- γ-ClCu(110) surface, 17.3 Å film: HSEsol (remark: doubtful: the cells may differ in a second way, such as a distortion that only some of them made, so their differences needn't come from the stated change) conduction band minimum below the vacuum level 3.7 eV
- NbO5Ta(100) surface in Pmn2_1, 7.6 Å film: DFT (LDA) conduction band minimum below the vacuum level 4.4 eV
- thortveitite-type In2Ge2O7 in C2/m, (110) surface, 16.0 Å film: DFT-PBEsol conduction band minimum below the vacuum level 5.9 eV
- Cl2P2TiZr, Ga_Ti in a sheet, 1 in 6: HSEsol (remark: doubtful) conduction band minimum below the vacuum level 5.9 eV
- ordered Mg0.5Zn0.5F2, (100) slab, about 13 Å thick ({110} on the underlying tetragonal axes), with H for the outermost F: DFT-PBE conduction band minimum below the vacuum level 3.9 eV
- ZrO2 in P42/nmc, (100) surface, 9.0 Å film: DFT-r2SCAN conduction band minimum below the vacuum level 1.9 eV [observed: ZrO2 (phase not stated): electron affinity 2.4 eV]
- ORb2(10-11) surface in R-3m, 10.9 Å film: DFT-PBE conduction band minimum below the vacuum level 1.5 eV
- ordered SnS0.5Se1.5 in Pm, 2D sheet, 3 layers: DFT-HSE06 (remark: doubtful) conduction band minimum below the vacuum level 5.3 eV
- HfSSe in P3m1, 2D sheet, 4 layers: PBE+D3(BJ) conduction band minimum below the vacuum level 5.1 eV
- ordered Cd0.5Zn0.5Se(11-20) surface in P3m1, 4.1 Å film: DFT-PBEsol conduction band minimum below the vacuum level 3.6 eV
- O4PbSn3, Cu_Pb in a sheet, 1 in 4: DFT-PBEsol (remark: doubtful) conduction band minimum below the vacuum level 3.8 eV
- ordered PbTe0.5S0.5(11-20) surface in R-3m, 8.9 Å film: HSE06@PBE conduction band minimum below the vacuum level 3.4 eV
- ordered PbSe0.5Te0.5(001) surface in P-1, 7.3 Å film: DFT (LDA) conduction band minimum below the vacuum level 3.9 eV
- ordered Sn0.25Ge0.75(11-20) surface in R3m, 6.4 Å film, hydrogen-capped: DFT-PBE conduction band minimum below the vacuum level 3.8 eV
- MoSTe, 2D sheet: DFT-HSE06 (remark: doubtful) conduction band minimum below the vacuum level 3.1 eV
- BaH2 in Pnma, (010) surface, 4.1 Å film: PBE0 conduction band minimum below the vacuum level 0.9 eV